Relaxed structures from a DFT study of Co on Ga's site at the threading edge (a-type) dislocation in GaN (P63mc)

They can include metastable forms and reference structures, such as a clean host or a free molecule. Learned potentials proposed many of the starting structures, and made any amorphous part.

The defect in the dipole's cell (CoGa339N340, charge -2, net moment 2 μB), relaxed in r2SCAN:
680
Lattice="27.1075 0 -0.0001 1.6682 27.6389 -0.0003 0 0 10.3674" pbc="T T T"
Ga 19.416 0.166 -0.001
Ga 22.756 0.155 0
Ga 26.142 0.302 0
Ga 16.032 0.351 0.004
Ga 2.425 0.477 0.001
Ga 12.626 0.578 0.001
Ga 9.211 0.784 -0.001
Ga 21.109 2.881 -0.001
Ga 17.818 2.951 -0.001
Ga 14.473 3.124 -0.001
Ga 11.045 3.369 0.003
Ga 22.746 5.627 -0.001
Ga 19.546 5.651 -0.001
Ga 21.188 8.402 0.002
Ga 24.293 8.412 0.001
Ga 18.101 8.482 0.002
Ga 27.389 8.512 -0.001
Ga 15.064 8.649 -0.001
Ga 19.683 11.23 0.002
Ga 22.735 11.177 0.002
Ga 25.789 11.242 0.001
Ga 16.674 11.397 0
Ga 21.212 13.962 0
Ga 24.249 13.967 0
Ga 18.218 14.142 -0.001
Ga 27.252 14.146 -0.001
Ga 15.242 14.368 -0.001
Ga 16.794 17.111 0
Ga 4.586 17.296 0.001
Ga 13.788 17.297 0.001
Ga 7.653 17.392 0.001
Ga 10.732 17.392 0.001
Ga 2.952 20.008 0.002
Ga 15.414 20.029 0
Ga 6.066 20.13 0.002
Ga 12.321 20.142 0.003
Ga 9.197 20.177 0.003
Ga 17.311 22.665 0
Ga 4.337 22.799 0
Ga 14.049 22.846 0
Ga 7.589 22.906 0.001
Ga 10.819 22.923 0.001
Ga 22.727 25.004 0
Ga 19.299 25.2 0.011
Ga 26.219 25.2 0.001
Ga 2.517 25.389 0.001
Ga 15.878 25.444 0
Ga 5.874 25.543 0.001
Ga 12.517 25.63 0
Ga 9.214 25.659 0.001
Ga 10.134 6.44 0.079
Ga 21.334 19.505 0.105
Co 20.405 22.479 0.085
N 5.338 6.036 1.932
N 9.979 6.347 1.934
N 21.188 8.411 1.948
N 24.291 8.42 1.947
N 18.102 8.495 1.948
N 27.383 8.523 1.944
N 3.322 8.713 1.935
N 15.062 8.669 1.943
N 6.237 9.019 1.888
N 12.114 8.952 1.922
N 9.198 9.227 1.869
N 19.691 11.244 1.941
N 22.735 11.187 1.94
N 25.78 11.254 1.939
N 1.682 11.441 1.938
N 16.686 11.418 1.941
N 4.646 11.7 1.925
N 13.718 11.656 1.935
N 7.658 11.888 1.918
N 10.737 11.874 1.92
N 21.22 13.973 1.931
N 24.247 13.973 1.93
N 18.233 14.161 1.937
N 27.237 14.165 1.936
N 3.106 14.411 1.936
N 15.259 14.391 1.94
N 6.123 14.593 1.933
N 9.195 14.648 1.934
N 12.259 14.58 1.936
N 22.735 16.662 1.906
N 19.773 16.88 1.929
N 25.696 16.864 1.926
N 1.553 17.134 1.938
N 16.806 17.133 1.94
N 4.579 17.314 1.941
N 13.795 17.313 1.942
N 7.65 17.405 1.942
N 10.734 17.405 1.943
N 24.129 19.518 1.891
N 21.374 19.606 1.948
N 27.026 19.844 1.933
N 18.436 19.854 1.932
N 2.962 20.017 1.942
N 15.406 20.037 1.942
N 6.068 20.134 1.947
N 12.317 20.148 1.948
N 9.196 20.18 1.949
N 24.892 22.425 1.947
N 20.529 22.455 1.935
N 28.192 22.637 1.95
N 22.758 0.131 1.97
N 19.422 0.152 1.97
N 16.023 0.336 1.968
N 26.143 0.271 1.964
N 2.426 0.442 1.963
N 12.624 0.548 1.967
N 5.817 0.606 1.965
N 9.212 0.754 1.976
N 17.818 2.938 1.964
N 21.109 2.871 1.962
N 24.395 2.896 1.962
N 0.621 3.02 1.96
N 14.467 3.107 1.965
N 3.991 3.188 1.961
N 11.047 3.336 1.972
N 7.428 3.404 1.959
N 22.746 5.625 1.956
N 19.544 5.651 1.957
N 25.96 5.68 1.955
N 2.088 5.821 1.95
N 16.341 5.76 1.956
N 13.125 5.955 1.954
N 17.289 22.657 1.956
N 4.341 22.786 1.953
N 14.041 22.837 1.956
N 7.587 22.894 1.956
N 10.815 22.914 1.957
N 22.757 24.98 1.981
N 19.26 25.22 1.977
N 26.229 25.167 1.966
N 2.522 25.359 1.96
N 15.865 25.424 1.963
N 5.875 25.516 1.961
N 9.208 25.636 1.965
N 12.513 25.609 1.965
Ga 18.91 21.662 2.545
Ga 19.451 2.001 2.593
Ga 22.753 1.983 2.592
Ga 26.092 2.107 2.593
Ga 16.101 2.167 2.593
Ga 2.348 2.273 2.595
Ga 5.734 2.431 2.609
Ga 12.705 2.387 2.595
Ga 9.226 2.635 2.604
Ga 21.137 4.713 2.593
Ga 24.367 4.739 2.593
Ga 17.91 4.78 2.592
Ga 0.513 4.854 2.592
Ga 14.662 4.941 2.585
Ga 3.767 5.018 2.593
Ga 11.352 5.182 2.565
Ga 19.618 7.49 2.596
Ga 22.743 7.463 2.595
Ga 25.872 7.517 2.595
Ga 1.872 7.649 2.594
Ga 16.519 7.598 2.594
Ga 4.915 7.84 2.592
Ga 13.467 7.782 2.589
Ga 10.534 8.066 2.559
Ga 21.198 10.242 2.595
Ga 24.277 10.25 2.594
Ga 18.138 10.331 2.594
Ga 27.341 10.354 2.593
Ga 3.251 10.545 2.588
Ga 15.123 10.51 2.591
Ga 6.203 10.831 2.585
Ga 12.155 10.763 2.585
Ga 9.198 10.986 2.587
Ga 22.733 13.008 2.59
Ga 19.678 13.069 2.591
Ga 25.791 13.075 2.591
Ga 1.69 13.272 2.59
Ga 16.68 13.256 2.59
Ga 4.666 13.516 2.59
Ga 13.704 13.484 2.59
Ga 7.672 13.683 2.589
Ga 10.712 13.672 2.592
Ga 21.199 15.784 2.584
Ga 24.26 15.779 2.585
Ga 18.222 15.998 2.584
Ga 27.251 15.989 2.589
Ga 3.117 16.239 2.591
Ga 15.251 16.228 2.591
Ga 6.137 16.408 2.592
Ga 12.244 16.401 2.593
Ga 9.193 16.463 2.593
Ga 22.698 18.45 2.554
Ga 19.842 18.734 2.565
Ga 25.662 18.673 2.586
Ga 1.493 18.967 2.59
Ga 16.876 18.978 2.587
Ga 4.545 19.141 2.592
Ga 13.837 19.147 2.591
Ga 7.643 19.231 2.593
Ga 10.75 19.233 2.593
Ga 26.646 21.645 2.583
Ga 2.76 21.836 2.587
Ga 15.628 21.865 2.579
Ga 5.992 21.963 2.59
Ga 9.206 22.013 2.591
Ga 12.411 21.981 2.589
Ga 20.932 24.177 2.566
Ga 24.55 24.24 2.59
Ga 17.515 24.476 2.578
Ga 27.985 24.453 2.589
Ga 4.238 24.612 2.591
Ga 7.566 24.732 2.591
Ga 14.151 24.672 2.587
Ga 10.854 24.754 2.591
Ga 22.746 26.857 2.59
Ga 19.347 27.037 2.589
Ga 26.151 27.004 2.591
Ga 2.441 27.186 2.593
Ga 5.825 27.349 2.597
Ga 15.946 27.255 2.592
Ga 9.21 27.487 2.594
Ga 12.547 27.461 2.592
Ga 6.869 5.1 2.691
Ga 7.78 8.355 2.696
Ga 23.61 21.172 2.663
N 21.139 4.723 4.549
N 24.364 4.749 4.547
N 17.918 4.789 4.547
N 0.5 4.866 4.544
N 14.688 4.944 4.54
N 3.749 5.031 4.538
N 6.958 5.192 4.516
N 11.427 5.166 4.523
N 19.62 7.484 4.541
N 22.741 7.46 4.541
N 25.866 7.514 4.538
N 1.856 7.639 4.531
N 16.529 7.586 4.537
N 4.885 7.819 4.514
N 13.491 7.765 4.529
N 7.788 8.078 4.491
N 10.584 8.097 4.475
N 21.194 10.23 4.536
N 24.279 10.239 4.535
N 18.13 10.313 4.535
N 27.346 10.34 4.532
N 3.256 10.531 4.525
N 15.115 10.488 4.532
N 6.218 10.789 4.512
N 12.153 10.755 4.516
N 9.193 10.949 4.503
N 19.665 13.046 4.528
N 22.734 12.99 4.528
N 25.803 13.058 4.527
N 16.661 13.229 4.531
N 1.704 13.254 4.529
N 4.681 13.494 4.526
N 13.69 13.465 4.528
N 7.678 13.664 4.519
N 10.703 13.651 4.523
N 21.19 15.753 4.515
N 24.274 15.755 4.513
N 18.196 15.96 4.523
N 27.262 15.972 4.525
N 3.129 16.221 4.531
N 15.236 16.205 4.532
N 6.145 16.394 4.531
N 9.192 16.449 4.531
N 12.233 16.383 4.532
N 22.727 18.399 4.471
N 19.792 18.659 4.497
N 25.65 18.662 4.511
N 1.49 18.949 4.533
N 16.867 18.952 4.531
N 4.546 19.131 4.538
N 13.831 19.13 4.538
N 7.644 19.224 4.539
N 10.748 19.223 4.54
N 23.476 21.253 4.526
N 18.857 21.642 4.531
N 26.627 21.65 4.544
N 2.756 21.839 4.546
N 15.619 21.861 4.544
N 5.991 21.968 4.548
N 9.206 22.015 4.548
N 12.41 21.981 4.548
N 19.452 2.026 4.557
N 22.755 2.005 4.556
N 26.088 2.132 4.552
N 16.108 2.195 4.555
N 2.338 2.298 4.553
N 12.715 2.416 4.56
N 5.733 2.462 4.567
N 9.233 2.672 4.577
N 20.946 24.268 4.551
N 24.556 24.27 4.561
N 17.507 24.507 4.553
N 27.982 24.476 4.553
N 4.236 24.632 4.553
N 7.568 24.749 4.555
N 14.146 24.691 4.554
N 10.854 24.766 4.554
N 22.749 26.889 4.566
N 26.153 27.037 4.556
N 19.349 27.083 4.558
N 2.438 27.216 4.554
N 15.946 27.289 4.558
N 5.823 27.374 4.558
N 9.211 27.511 4.562
N 12.545 27.486 4.562
Ga 19.419 0.174 5.188
Ga 22.755 0.152 5.183
Ga 26.142 0.301 5.184
Ga 16.026 0.361 5.189
Ga 2.425 0.477 5.186
Ga 5.816 0.649 5.193
Ga 12.626 0.578 5.186
Ga 9.211 0.786 5.187
Ga 21.11 2.882 5.183
Ga 24.396 2.912 5.182
Ga 0.621 3.043 5.181
Ga 17.82 2.952 5.183
Ga 14.475 3.124 5.183
Ga 3.99 3.223 5.179
Ga 11.055 3.367 5.189
Ga 7.412 3.492 5.202
Ga 22.747 5.627 5.183
Ga 19.548 5.651 5.183
Ga 25.96 5.684 5.181
Ga 2.088 5.821 5.177
Ga 16.35 5.759 5.18
Ga 5.354 6.03 5.165
Ga 13.165 5.954 5.179
Ga 21.187 8.402 5.186
Ga 24.293 8.411 5.185
Ga 18.101 8.482 5.186
Ga 27.388 8.51 5.184
Ga 15.063 8.649 5.184
Ga 3.327 8.694 5.178
Ga 6.283 8.943 5.177
Ga 12.123 8.944 5.176
Ga 9.148 9.148 5.173
Ga 19.682 11.228 5.187
Ga 22.735 11.174 5.186
Ga 25.79 11.239 5.186
Ga 1.698 11.42 5.182
Ga 16.672 11.396 5.184
Ga 13.704 11.636 5.181
Ga 4.673 11.662 5.18
Ga 10.714 11.839 5.18
Ga 7.663 11.85 5.173
Ga 21.211 13.955 5.184
Ga 24.254 13.957 5.185
Ga 18.214 14.136 5.184
Ga 27.252 14.147 5.182
Ga 3.126 14.385 5.182
Ga 15.242 14.37 5.183
Ga 6.137 14.567 5.182
Ga 9.192 14.626 5.181
Ga 12.242 14.557 5.184
Ga 22.736 16.641 5.182
Ga 19.752 16.835 5.184
Ga 25.698 16.856 5.178
Ga 1.561 17.113 5.183
Ga 16.796 17.116 5.182
Ga 4.587 17.296 5.185
Ga 13.787 17.296 5.186
Ga 7.654 17.391 5.185
Ga 10.731 17.391 5.186
Ga 24.08 19.548 5.152
Ga 18.454 19.835 5.187
Ga 27.002 19.83 5.18
Ga 2.952 20.008 5.185
Ga 15.416 20.027 5.187
Ga 6.067 20.13 5.186
Ga 12.322 20.142 5.187
Ga 9.198 20.176 5.187
Ga 24.847 22.425 5.159
Ga 28.177 22.647 5.176
Ga 17.291 22.674 5.187
Ga 4.336 22.8 5.184
Ga 14.051 22.846 5.184
Ga 7.59 22.907 5.185
Ga 10.821 22.923 5.185
Ga 22.747 25.008 5.195
Ga 26.22 25.199 5.185
Ga 19.255 25.257 5.2
Ga 2.517 25.389 5.185
Ga 15.871 25.449 5.186
Ga 5.875 25.545 5.187
Ga 12.516 25.63 5.185
Ga 9.213 25.66 5.186
Ga 10.217 6.433 5.272
Ga 21.342 19.33 5.301
Ga 20.384 22.582 5.293
N 26.144 0.271 7.147
N 2.426 0.443 7.146
N 17.82 2.937 7.148
N 21.109 2.87 7.146
N 24.394 2.895 7.145
N 0.62 3.019 7.144
N 14.471 3.106 7.149
N 3.988 3.19 7.145
N 22.745 5.625 7.14
N 19.547 5.651 7.14
N 25.955 5.68 7.138
N 2.074 5.818 7.136
N 16.349 5.759 7.14
N 5.273 6.036 7.115
N 13.15 5.952 7.139
N 10.069 6.347 7.107
N 21.187 8.411 7.132
N 24.289 8.42 7.131
N 18.103 8.496 7.131
N 27.378 8.524 7.128
N 3.308 8.722 7.117
N 15.064 8.67 7.127
N 6.258 8.989 7.096
N 12.117 8.957 7.102
N 9.142 9.158 7.082
N 19.691 11.245 7.125
N 22.734 11.188 7.124
N 25.779 11.256 7.124
N 1.682 11.444 7.122
N 16.685 11.418 7.125
N 4.66 11.687 7.115
N 13.716 11.657 7.118
N 7.656 11.877 7.1
N 10.717 11.851 7.108
N 21.22 13.975 7.114
N 24.246 13.976 7.115
N 18.231 14.16 7.121
N 27.238 14.165 7.119
N 3.111 14.407 7.121
N 15.257 14.39 7.122
N 6.126 14.588 7.118
N 9.193 14.642 7.118
N 12.251 14.572 7.121
N 22.734 16.672 7.097
N 19.768 16.877 7.113
N 25.696 16.862 7.108
N 1.554 17.132 7.123
N 16.804 17.13 7.121
N 4.58 17.312 7.125
N 13.792 17.31 7.126
N 7.651 17.403 7.126
N 10.733 17.403 7.126
N 24.126 19.515 7.069
N 21.356 19.589 7.107
N 18.432 19.847 7.11
N 27.027 19.844 7.118
N 2.963 20.017 7.126
N 15.403 20.037 7.127
N 6.068 20.134 7.131
N 12.315 20.147 7.131
N 9.195 20.18 7.132
N 24.915 22.433 7.12
N 20.488 22.482 7.119
N 28.201 22.64 7.131
N 17.279 22.659 7.133
N 4.344 22.789 7.137
N 14.038 22.838 7.138
N 7.588 22.897 7.14
N 10.814 22.916 7.14
N 26.233 25.169 7.15
N 2.524 25.361 7.144
N 15.862 25.424 7.146
N 5.879 25.527 7.146
N 9.207 25.642 7.149
N 12.511 25.612 7.149
N 19.422 0.15 7.155
N 22.758 0.13 7.152
N 16.024 0.336 7.152
N 12.625 0.546 7.151
N 5.825 0.638 7.156
N 9.211 0.764 7.16
N 11.058 3.336 7.157
N 7.444 3.479 7.163
N 22.764 24.974 7.163
N 19.253 25.224 7.156
Ga 19.451 2 7.779
Ga 22.753 1.982 7.777
Ga 26.092 2.107 7.777
Ga 16.103 2.165 7.78
Ga 2.351 2.275 7.778
Ga 12.708 2.384 7.78
Ga 5.765 2.497 7.788
Ga 9.217 2.656 7.782
Ga 21.137 4.713 7.778
Ga 24.365 4.738 7.777
Ga 17.915 4.779 7.777
Ga 0.508 4.853 7.776
Ga 14.676 4.939 7.773
Ga 3.767 5.018 7.78
Ga 11.39 5.172 7.765
Ga 7.038 5.345 7.837
Ga 19.618 7.49 7.779
Ga 22.742 7.463 7.779
Ga 25.87 7.517 7.778
Ga 1.867 7.647 7.776
Ga 16.52 7.598 7.778
Ga 4.9 7.837 7.764
Ga 13.469 7.783 7.771
Ga 7.77 8.017 7.828
Ga 10.542 8.074 7.752
Ga 21.198 10.243 7.779
Ga 18.137 10.332 7.778
Ga 24.277 10.25 7.778
Ga 27.342 10.355 7.776
Ga 3.253 10.547 7.772
Ga 15.121 10.51 7.775
Ga 6.224 10.785 7.767
Ga 12.152 10.764 7.77
Ga 9.172 10.928 7.761
Ga 22.733 13.008 7.775
Ga 19.678 13.07 7.776
Ga 25.791 13.077 7.776
Ga 1.69 13.272 7.774
Ga 16.678 13.256 7.775
Ga 4.672 13.505 7.772
Ga 13.702 13.484 7.774
Ga 7.672 13.67 7.772
Ga 10.703 13.655 7.773
Ga 21.198 15.786 7.769
Ga 24.259 15.783 7.772
Ga 18.218 15.996 7.772
Ga 27.251 15.989 7.772
Ga 3.119 16.236 7.774
Ga 15.249 16.227 7.775
Ga 6.138 16.404 7.776
Ga 12.24 16.395 7.777
Ga 9.192 16.458 7.776
Ga 22.692 18.464 7.76
Ga 19.832 18.73 7.768
Ga 25.663 18.67 7.767
Ga 1.495 18.966 7.774
Ga 16.87 18.974 7.772
Ga 4.546 19.14 7.776
Ga 13.834 19.145 7.776
Ga 7.643 19.23 7.776
Ga 10.749 19.232 7.777
Ga 18.881 21.646 7.764
Ga 26.663 21.648 7.77
Ga 2.766 21.837 7.77
Ga 15.621 21.866 7.772
Ga 5.993 21.964 7.773
Ga 9.206 22.014 7.775
Ga 12.408 21.981 7.774
Ga 20.933 24.189 7.81
Ga 24.559 24.241 7.78
Ga 17.509 24.476 7.772
Ga 27.989 24.455 7.773
Ga 4.242 24.617 7.774
Ga 7.567 24.736 7.775
Ga 14.148 24.673 7.773
Ga 10.852 24.757 7.775
Ga 22.748 26.855 7.78
Ga 19.345 27.037 7.788
Ga 26.153 27.005 7.776
Ga 2.443 27.188 7.777
Ga 15.946 27.254 7.778
Ga 5.834 27.366 7.779
Ga 9.208 27.499 7.777
Ga 12.545 27.466 7.775
Ga 23.683 21.17 7.861
N 19.45 2.025 9.742
N 22.757 2.008 9.74
N 26.089 2.133 9.736
N 16.106 2.192 9.741
N 2.338 2.298 9.737
N 12.711 2.419 9.745
N 5.73 2.458 9.747
N 21.138 4.723 9.733
N 17.915 4.789 9.732
N 24.364 4.751 9.731
N 0.5 4.867 9.729
N 14.679 4.946 9.729
N 3.753 5.032 9.732
N 6.972 5.184 9.707
N 11.4 5.178 9.725
N 19.62 7.484 9.724
N 22.741 7.46 9.725
N 25.867 7.515 9.722
N 1.858 7.641 9.716
N 16.529 7.586 9.721
N 4.889 7.814 9.698
N 13.492 7.766 9.711
N 7.813 8.06 9.706
N 10.591 8.097 9.667
N 21.195 10.231 9.719
N 24.278 10.24 9.719
N 18.131 10.313 9.719
N 27.345 10.342 9.716
N 3.257 10.528 9.711
N 15.117 10.489 9.716
N 6.222 10.79 9.696
N 12.155 10.754 9.702
N 9.196 10.967 9.677
N 19.667 13.049 9.712
N 22.732 12.993 9.712
N 25.799 13.062 9.712
N 16.664 13.232 9.715
N 1.703 13.253 9.713
N 4.681 13.495 9.709
N 13.69 13.464 9.713
N 7.678 13.668 9.703
N 10.705 13.656 9.704
N 21.189 15.759 9.698
N 24.262 15.769 9.7
N 18.205 15.969 9.71
N 27.261 15.97 9.709
N 3.128 16.22 9.715
N 15.234 16.2 9.716
N 6.144 16.395 9.714
N 12.233 16.384 9.715
N 9.192 16.45 9.715
N 22.692 18.442 9.673
N 19.806 18.682 9.697
N 25.654 18.655 9.692
N 1.491 18.948 9.716
N 16.853 18.937 9.713
N 4.546 19.131 9.721
N 13.827 19.129 9.721
N 7.643 19.224 9.723
N 10.746 19.224 9.723
N 23.517 21.242 9.706
N 18.795 21.61 9.703
N 26.636 21.651 9.73
N 2.758 21.839 9.729
N 15.606 21.864 9.732
N 5.991 21.968 9.731
N 9.205 22.015 9.732
N 12.405 21.981 9.731
N 20.97 24.292 9.75
N 24.561 24.271 9.747
N 17.507 24.506 9.739
N 27.984 24.477 9.737
N 4.236 24.631 9.736
N 7.568 24.748 9.739
N 14.145 24.692 9.739
N 10.853 24.767 9.738
N 26.156 27.039 9.74
N 2.439 27.216 9.738
N 15.944 27.289 9.743
N 5.821 27.372 9.74
N 9.211 27.51 9.746
N 12.545 27.486 9.746
N 9.229 2.668 9.759
N 22.759 26.899 9.751
N 19.347 27.068 9.751
Ga 7.401 3.482 10.346
Ga 5.379 6.021 10.321
Ga 6.304 8.939 10.319
Ga 9.15 9.17 10.313
Ga 24.089 19.538 10.343
Ga 5.814 0.645 10.364
Ga 24.397 2.914 10.366
Ga 0.622 3.044 10.364
Ga 3.993 3.221 10.356
Ga 25.961 5.685 10.364
Ga 2.091 5.822 10.355
Ga 16.345 5.759 10.364
Ga 13.147 5.958 10.362
Ga 3.335 8.69 10.359
Ga 12.125 8.942 10.363
Ga 1.699 11.419 10.365
Ga 13.705 11.636 10.365
Ga 4.675 11.661 10.354
Ga 10.718 11.845 10.357
Ga 7.664 11.854 10.352
Ga 3.126 14.385 10.364
Ga 6.136 14.569 10.363
Ga 9.193 14.627 10.363
Ga 12.244 14.56 10.366
Ga 22.721 16.673 10.359
Ga 19.765 16.862 10.365
Ga 25.697 16.853 10.364
Ga 1.56 17.113 10.366
Ga 18.435 19.836 10.365
Ga 27.002 19.83 10.363
Ga 24.854 22.43 10.354
Ga 28.18 22.647 10.362
